Simulation summary

RPBE//r²SCAN+rVV10 gives the etch step (*O)3SiCl + H2O(g) → (*O)3Si(OH) + HCl(g) (H2O replacing Cl) on α-cristobalite SiO2(101) with 4.9 Cl per nm² (1.63 nm² cell) (remark: r2SCAN+rVV10 missed its lab check on barriers; a higher saddle may lie on the way) an intrinsic barrier from the adsorbed state of 0.90 eV, a ΔETS (relative to the separated reactants) of 1.11 eV, a reverse reaction barrier with the products still adsorbed of 1.20 eV and an overall barrier including desorption (largest rise from any state to a later one) of 1.11 eV.
HSE06-D3(BJ)//r²SCAN+rVV10 predicts that the reaction H* + H* → H2(g) (recombinative desorption) with one atom from each of two neighbouring top atoms that aren't dimerised (SiH-H and SiH-H) on H/Si(001)-(2×1) with ε∥ = −1.5% (2.29 nm² surface cell) (remark: r2SCAN+rVV10 missed its lab check on barriers; a lower path may exist) has a barrier height of 2.64 eV and a reverse activation barrier measured from the adsorbed final state of 2.50 eV.
RPBE//r²SCAN+rVV10 gives the etch step (*Si)SiF3 + HF(g) + H2O(g) → *SiH + H2O(g) + SiF4(g) (HF breaking the last Si-Si back bond, with H2O as the proton's relay; once the site has reacted with 2 HF) on Si0.5Ge0.5(100)-2×1 capped with one H per dimer atom (one Si at the site starts with bonds of 1.58, 1.59 and 1.59 Å to F and 2.33 Å to another Si, simulation cell of 1.22 nm²) (remark: r2SCAN+rVV10 missed its lab check on barriers; one random arrangement of the alloy) an intrinsic barrier from the adsorbed state of 1.56 eV, a ΔETS (relative to the separated reactants) of 1.27 eV and a reverse reaction barrier with the products still adsorbed of 2.88 eV.
r²SCAN+rVV10 gives the reaction SiMe3(NMe2) → SiMe3* + NMe2* (dissociative adsorption) on clean a-Al2O3 slab (1.11 nm² supercell) (remark: this method missed its lab check on barriers; one patch of a glass that a learned potential made) a barrier height ΔE‡ referenced to the adsorbed reactant state of 0.43 eV, a ΔETS (vs. separated reactants) of -1.54 eV and a barrier ΔE‡ to the back reaction of 0.66 eV.
rev-vdW-DF2//r²SCAN+rVV10 gives the reaction N-H* + SiH3Me → N-SiH2Me* + H2 (SiH3Me = methylsilane) on amorphous Si3N4 with surface densities of 4.3 NH2 and 4.3 NH per nm² (1.16 nm² supercell) (remark: r2SCAN+rVV10 missed its lab check on barriers; its edge-sharing tetrahedra may be unusually reactive; one patch of a glass that a learned potential made; the slab has a lower form) a transition-state energy relative to the adsorbed state of 1.40 eV and a saddle-point energy relative to the isolated reactants of 1.04 eV.
r²SCAN+rVV10 gives the reaction N-H* + HfCl4 → N-HfCl3* + HCl on AlN(0001) with θ(NH2) = 0.75 and θ(NH3) = 0.25 per top-layer Al atom (1.00 nm² supercell) (remark: this method missed its lab check on barriers; the polar slab has an unscreened field) a transition-state energy relative to the adsorbed state of 1.03 eV and a saddle-point energy relative to the isolated reactants of -0.66 eV.